Simulation summary

* amorphous oxide with a metal composition of In:Ga:Zn = 2:1:2, O atom (bonded to 3 In and 1 Zn; 3.36 Å from the defect) at an O vacancy with one H 2.2 Å away (charge -1; as H on metal; the missing O was bonded to 2 In and 1 Zn; the metals nearest to the vacant site are Zn at 1.7 Å, In at 2.0 Å, In at 2.4 Å, Zn at 2.9 Å and Ga at 3.5 Å): r2SCAN (remark: not checked against measurements; a learned potential made the glass; metals trap two of the electrons, and in HSE06 such forms are almost never as stable as charge +1; without the cell's charged background, about 0.2 eV higher per unit of positive charge; with the core hole its sign may differ) O 1s BE shift (initial state only) vs. mean O BE of the defect-free film 0.00 eV, O 1s BE shift (initial state only, same atom, defective minus pristine) -0.16 eV
* amorphous In-Ga-Zn oxide (In:Ga:Zn = 1:3:2), O atom (bonded to 1 Ga and 2 Zn; 3.43 Å from the defect) at interstitial H (charge +1; as a hydroxyl; nearest metals Ga at 2.4 Å, Zn at 2.6 Å, Ga at 2.7 Å, Ga at 2.9 Å and Zn at 3.0 Å): r2SCAN (remark: not checked against measurements; a learned potential made the glass; without the cell's charged background, about 0.2 eV higher per unit of positive charge; with the core hole its sign may differ) O 1s BE shift (initial state only) vs. mean O BE of the defect-free film -0.32 eV, O 1s BE shift (initial state only, same atom, defective minus pristine) -0.04 eV
* amorphous oxide of In and Ga in the atomic ratio 1:1, O atom (of a hydroxyl; neighbours Ga at 1.87 Å (which has 4 O), Ga at 1.88 Å (4 O); H at 1.014 Å; 1.01 Å from the defect) at interstitial H (charge +1; as a hydroxyl; nearest metals Ga at 2.3 Å, Ga at 2.4 Å, Ga at 2.7 Å, Ga at 2.8 Å and In at 2.9 Å): r2SCAN (remark: not checked against measurements; a learned potential made the glass; without the cell's charged background, about 0.2 eV higher per unit of positive charge; with the core hole its sign may differ) O 1s BE shift (initial state only) vs. mean O BE of the defect-free film 1.25 eV, O 1s BE shift (initial state only, same atom, defective minus pristine) 1.94 eV
* amorphous oxide of In and Zn in the atomic ratio 1:2, O atom (bonded to 1 In and 2 Zn; to 1 In and 3 Zn without the defect; 2.81 Å from the defect) at an O vacancy holding one H (charge +1; as H on metal; the missing O was bonded to 1 In and 3 Zn; nearest metals Zn at 1.9 Å, Zn at 2.0 Å, In at 2.3 Å, Zn at 2.6 Å and Zn at 3.4 Å): r2SCAN (remark: not checked against measurements; a learned potential made the glass; without the cell's charged background, about 0.2 eV higher per unit of positive charge; with the core hole its sign may differ) O 1s BE shift (initial state only) vs. mean O BE of the defect-free film -0.39 eV, O 1s BE shift (initial state only, same atom, defective minus pristine) -0.03 eV
* amorphous oxide with a metal composition of In:Ga:Zn = 1:4:1, O atom (bonded to 2 Ga and 1 Zn; 3.55 Å from the defect) at interstitial H (charge +1; as a hydroxyl; nearest metals Ga at 2.3 Å, Zn at 2.3 Å, Ga at 2.4 Å, Ga at 2.5 Å and In at 2.8 Å): r2SCAN (remark: not checked against measurements; a learned potential made the glass; without the cell's charged background, about 0.2 eV higher per unit of positive charge; with the core hole its sign may differ) O 1s BE shift (initial state only) vs. mean O BE of the defect-free film 0.38 eV, O 1s BE shift (initial state only, same atom, defective minus pristine) 0.12 eV
* amorphous oxide with a metal composition of In:Ga:Zn = 2:3:1, O atom (bonded to 3 In and 1 Zn; 2.91 Å from the defect) at an O vacancy holding two H (charge +2; as one H on metal and a hydroxyl; the missing O was bonded to 1 In and 2 Ga; nearest metals Ga at 1.9 Å, In at 2.1 Å, Ga at 2.5 Å, In at 3.1 Å and Ga at 3.5 Å): r2SCAN (remark: not checked against measurements; a learned potential made the glass; without the cell's charged background, about 0.2 eV higher per unit of positive charge; with the core hole its sign may differ) O 1s BE shift (initial state only) vs. mean O BE of the defect-free film 0.41 eV, O 1s BE shift (initial state only, same atom, defective minus pristine) 0.30 eV
* non-crystalline In2O3, O atom (bonded to 4 In; 2.79 Å from the defect) at an O vacancy (charge 0; the missing O was bonded to 4 In; nearest metals In at 1.7 Å, In at 2.0 Å, In at 2.3 Å, In at 2.7 Å and In at 3.4 Å): r2SCAN (remark: not checked against measurements; a learned potential made the glass; with the core hole its sign may differ) O 1s BE shift (initial state only) vs. mean O BE of the defect-free film 0.60 eV, O 1s BE shift (initial state only, same atom, defective minus pristine) 0.06 eV
* amorphous oxide with a metal composition of In:Ga:Zn = 3:1:1, O atom (of a hydroxyl; neighbours In at 2.17 Å (which has 6 O), In at 2.18 Å (6 O); H at 0.979 Å; 0.98 Å from the defect) at interstitial H (charge -1; as a hydroxyl; nearest metals Ga at 2.6 Å, Ga at 2.7 Å, In at 2.7 Å, In at 2.8 Å and In at 3.2 Å): r2SCAN (remark: not checked against measurements; a learned potential made the glass; metals trap two of the electrons, and in HSE06 such forms are almost never as stable as charge +1; without the cell's charged background, about 0.2 eV higher per unit of positive charge; with the core hole its sign may differ) O 1s BE shift (initial state only) vs. mean O BE of the defect-free film -0.21 eV, O 1s BE shift (initial state only, same atom, defective minus pristine) 0.13 eV
* amorphous oxide with a metal composition of In:Ga:Zn = 5:1:6, O atom (bonded to 2 In and 2 Zn; 3.61 Å from the defect) at an O vacancy holding one H (charge +1; as H on metal; the missing O was bonded to 2 In and 2 Zn; nearest metals Zn at 1.7 Å, In at 2.0 Å, In at 2.6 Å, Zn at 2.8 Å and Zn at 3.0 Å): r2SCAN (remark: not checked against measurements; a learned potential made the glass; without the cell's charged background, about 0.2 eV higher per unit of positive charge; with the core hole its sign may differ) O 1s BE shift (initial state only) vs. mean O BE of the defect-free film 0.00 eV, O 1s BE shift (initial state only, same atom, defective minus pristine) 0.18 eV
* amorphous oxide of In and Zn in the atomic ratio 1:5, O atom (bonded to 4 Zn; 1.71 Å from the defect) at interstitial H (charge -1; as a hydroxyl; nearest metals Zn at 2.4 Å, Zn at 2.4 Å, Zn at 2.4 Å, Zn at 2.6 Å and Zn at 2.7 Å): r2SCAN (remark: not checked against measurements; a learned potential made the glass; metals trap two of the electrons, and in HSE06 such forms are almost never as stable as charge +1; includes a lasting rearrangement of the glass; without the cell's charged background, about 0.2 eV higher per unit of positive charge; with the core hole its sign may differ) O 1s BE shift (initial state only) vs. mean O BE of the defect-free film -0.01 eV, O 1s BE shift (initial state only, same atom, defective minus pristine) 0.34 eV
* amorphous oxide of In and Ga in the atomic ratio 1:5, O atom (bonded to 3 Ga; 2.61 Å from the defect) at interstitial H (charge -1; as H on metal; nearest metals Ga at 1.6 Å, In at 2.0 Å, In at 3.3 Å, Ga at 3.4 Å and Ga at 3.5 Å): r2SCAN (remark: not checked against measurements; a learned potential made the glass; usually not the lowest form at this charge; without the cell's charged background, about 0.2 eV higher per unit of positive charge; with the core hole its sign may differ) O 1s BE shift (initial state only) vs. mean O BE of the defect-free film -0.17 eV, O 1s BE shift (initial state only, same atom, defective minus pristine) -0.05 eV
* reduced-density amorphous InGaZnO4 (ρ = 5.24 g cm⁻³), O atom (bonded to 3 In; to 4 In without the defect; 3.00 Å from the defect) at an O vacancy with one H 3.9 Å away (charge -1; as H on metal; the missing O was bonded to 2 In and 1 Ga; the metals nearest to the vacant site are In at 1.6 Å, In at 2.0 Å, In at 2.9 Å, In at 3.5 Å and Ga at 3.5 Å): r2SCAN (remark: not checked against measurements; a learned potential made the glass; metals trap two of the electrons, and in HSE06 such forms are almost never as stable as charge +1; without the cell's charged background, about 0.2 eV higher per unit of positive charge; with the core hole its sign may differ) O 1s BE shift (initial state only) vs. mean O BE of the defect-free film -0.35 eV, O 1s BE shift (initial state only, same atom, defective minus pristine) -0.35 eV
* amorphous oxide of Ga and Zn in the atomic ratio 1:2, O atom (bonded to 2 Ga and 1 Zn; 3.16 Å from the defect) at an O vacancy holding one H (charge +1; as H on metal; the missing O was bonded to 1 Ga and 3 Zn; nearest metals Ga at 1.8 Å, Zn at 2.0 Å, Zn at 2.3 Å, Zn at 3.1 Å and Ga at 3.4 Å): r2SCAN (remark: not checked against measurements; a learned potential made the glass; includes a lasting rearrangement of the glass; without the cell's charged background, about 0.2 eV higher per unit of positive charge; with the core hole its sign may differ) O 1s BE shift (initial state only) vs. mean O BE of the defect-free film 0.23 eV, O 1s BE shift (initial state only, same atom, defective minus pristine) 0.25 eV
* amorphous oxide of Ga and Zn in the atomic ratio 5:1, O atom (bonded to 3 Ga; 3.02 Å from the defect) (the higher in shift of 2 such) at an O vacancy with one H 2.0 Å away (charge -1; as H on metal; the missing O was bonded to 3 Ga; the metals nearest to the vacant site are Ga at 1.2 Å, Ga at 1.5 Å, Ga at 2.9 Å, Ga at 3.3 Å and Ga at 3.5 Å): r2SCAN (remark: not checked against measurements; a learned potential made the glass; metals trap two of the electrons; includes a lasting rearrangement of the glass; without the cell's charged background, about 0.2 eV higher per unit of positive charge; with the core hole its sign may differ) O 1s BE shift (initial state only) vs. mean O BE of the defect-free film 0.61 eV, O 1s BE shift (initial state only, same atom, defective minus pristine) -0.41 eV
* amorphous oxide of In and Ga in the atomic ratio 1:2, O atom (bonded to 1 In and 2 Ga; 2.09 Å from the defect) at an O vacancy holding two H (charge +2; as one H on metal and a hydroxyl; the missing O was bonded to 2 In and 1 Ga; nearest metals Ga at 1.9 Å, In at 2.7 Å, Ga at 3.0 Å, Ga at 3.2 Å and In at 3.4 Å): r2SCAN (remark: not checked against measurements; a learned potential made the glass; without the cell's charged background, about 0.2 eV higher per unit of positive charge; with the core hole its sign may differ) O 1s BE shift (initial state only) vs. mean O BE of the defect-free film 0.21 eV, O 1s BE shift (initial state only, same atom, defective minus pristine) 0.36 eV
* amorphous oxide of In and Ga in the atomic ratio 2:1, O atom (bonded to 3 In; 3.23 Å from the defect) at an O vacancy with one H 2.6 Å away (charge -1; as H on metal; the missing O was bonded to 3 In and 1 Ga; the metals nearest to the vacant site are In at 1.7 Å, Ga at 2.2 Å, In at 2.2 Å, Ga at 2.5 Å and Ga at 3.5 Å): r2SCAN (remark: not checked against measurements; a learned potential made the glass; metals trap two of the electrons, and in HSE06 such forms are almost never as stable as charge +1; without the cell's charged background, about 0.2 eV higher per unit of positive charge; with the core hole its sign may differ) O 1s BE shift (initial state only) vs. mean O BE of the defect-free film 0.11 eV, O 1s BE shift (initial state only, same atom, defective minus pristine) -0.01 eV
* amorphous oxide with a metal composition of In:Ga:Zn = 2:1:3, O atom (bonded to 2 In and 2 Zn; 3.32 Å from the defect) at an O vacancy (charge +2; the missing O was bonded to 2 In and 1 Zn; nearest metals Zn at 2.1 Å, In at 2.4 Å, In at 2.8 Å, Zn at 3.1 Å and Zn at 3.1 Å): r2SCAN (remark: not checked against measurements; a learned potential made the glass; includes a lasting rearrangement of the glass; without the cell's charged background, about 0.2 eV higher per unit of positive charge; with the core hole its sign may differ) O 1s BE shift (initial state only) vs. mean O BE of the defect-free film 0.01 eV, O 1s BE shift (initial state only, same atom, defective minus pristine) -0.01 eV
* amorphous In-Ga-Zn oxide (In:Ga:Zn = 4:1:1), O atom (bonded to 3 In; 3.00 Å from the defect) at an O vacancy (charge +2; the missing O was bonded to 2 In and 1 Zn; nearest metals In at 2.3 Å, Zn at 2.4 Å, In at 2.6 Å, Zn at 2.9 Å and In at 3.1 Å): r2SCAN (remark: not checked against measurements; a learned potential made the glass; without the cell's charged background, about 0.2 eV higher per unit of positive charge; with the core hole its sign may differ) O 1s BE shift (initial state only) vs. mean O BE of the defect-free film 0.06 eV, O 1s BE shift (initial state only, same atom, defective minus pristine) 0.33 eV
* amorphous oxide of Ga and Zn in the atomic ratio 2:1, O atom (bonded to 2 Ga and 1 Zn; 3.29 Å from the defect) at an O vacancy holding one H (charge +1; as H on metal; the missing O was bonded to 2 Ga and 2 Zn; nearest metals Ga at 2.2 Å, Zn at 2.4 Å, Ga at 2.4 Å, Zn at 2.6 Å and Ga at 3.5 Å): r2SCAN (remark: not checked against measurements; a learned potential made the glass; without the cell's charged background, about 0.2 eV higher per unit of positive charge; with the core hole its sign may differ) O 1s BE shift (initial state only) vs. mean O BE of the defect-free film 0.22 eV, O 1s BE shift (initial state only, same atom, defective minus pristine) 0.25 eV
* amorphous oxide of Ga and Zn in the atomic ratio 1:1, O atom (bonded to 2 Ga and 1 Zn; 2.48 Å from the defect) at interstitial H (charge -1; as H on metal; nearest metals Zn at 1.6 Å, Ga at 1.8 Å, Zn at 2.4 Å, Ga at 3.0 Å and Zn at 3.1 Å): r2SCAN (remark: not checked against measurements; a learned potential made the glass; usually not the lowest form at this charge; without the cell's charged background, about 0.2 eV higher per unit of positive charge; with the core hole its sign may differ) O 1s BE shift (initial state only) vs. mean O BE of the defect-free film -0.67 eV, O 1s BE shift (initial state only, same atom, defective minus pristine) -0.22 eV
* amorphous oxide with a metal composition of In:Ga:Zn = 1:2:1, O atom (bonded to 2 In and 2 Ga; 2.92 Å from the defect) at an O vacancy holding one H (charge +1; as H on metal; the missing O was bonded to 1 In, 1 Ga and 1 Zn; nearest metals Zn at 2.0 Å, Ga at 2.0 Å, In at 2.9 Å, Ga at 3.1 Å and Ga at 3.2 Å): r2SCAN (remark: not checked against measurements; a learned potential made the glass; without the cell's charged background, about 0.2 eV higher per unit of positive charge; with the core hole its sign may differ) O 1s BE shift (initial state only) vs. mean O BE of the defect-free film 0.28 eV, O 1s BE shift (initial state only, same atom, defective minus pristine) 0.09 eV
* amorphous oxide with a metal composition of In:Ga:Zn = 3:2:1, O atom (neighbours Zn at 2.00 Å (which has 4 O), In at 2.08 Å (5 O), In at 2.23 Å (6 O), In at 2.27 Å (6 O)), melt-quench model no. 7, without defects: r2SCAN (remark: not checked against measurements; a learned potential made the glass) O 1s BE shift (initial state only) vs. mean O BE of the defect-free film 0.34 eV
* amorphous oxide with a metal composition of In:Ga:Zn = 1:3:6, O atom (bonded to 1 In and 2 Zn; to 1 In, 1 Ga and 2 Zn without the defect; 3.18 Å from the defect) at interstitial H (charge -1; as H on metal; nearest metals Zn at 1.6 Å, Zn at 1.8 Å, Zn at 2.6 Å, Ga at 2.9 Å and Ga at 3.4 Å): r2SCAN (remark: not checked against measurements; a learned potential made the glass; usually not the lowest form at this charge; includes a lasting rearrangement of the glass; without the cell's charged background, about 0.2 eV higher per unit of positive charge; with the core hole its sign may differ) O 1s BE shift (initial state only) vs. mean O BE of the defect-free film -0.39 eV, O 1s BE shift (initial state only, same atom, defective minus pristine) 0.03 eV
* amorphous oxide of Ga and Zn in the atomic ratio 1:5, O atom (bonded to 4 Zn; to 5 Zn without the defect; 3.02 Å from the defect) at interstitial H (charge -1; as a hydroxyl; nearest metals Zn at 2.3 Å, Zn at 2.3 Å, Zn at 2.4 Å, Zn at 2.6 Å and Zn at 2.9 Å): r2SCAN (remark: not checked against measurements; a learned potential made the glass; it may ionize in a larger cell; metals trap two of the electrons, and in HSE06 such forms are almost never as stable as charge +1; includes a lasting rearrangement of the glass; without the cell's charged background, about 0.2 eV higher per unit of positive charge; with the core hole its sign may differ) O 1s BE shift (initial state only) vs. mean O BE of the defect-free film -0.28 eV, O 1s BE shift (initial state only, same atom, defective minus pristine) -0.14 eV
* amorphous oxide with a metal composition of In:Ga:Zn = 1:1:2, O atom (bonded to 1 In, 1 Ga and 1 Zn; 3.00 Å from the defect) at an O vacancy (charge +2; the missing O was bonded to 2 In and 1 Ga; nearest metals In at 2.3 Å, In at 2.3 Å, Ga at 3.2 Å, Ga at 3.3 Å and Ga at 3.3 Å): r2SCAN (remark: not checked against measurements; a learned potential made the glass; includes a lasting rearrangement of the glass; without the cell's charged background, about 0.2 eV higher per unit of positive charge; with the core hole its sign may differ) O 1s BE shift (initial state only) vs. mean O BE of the defect-free film 0.41 eV, O 1s BE shift (initial state only, same atom, defective minus pristine) 0.32 eV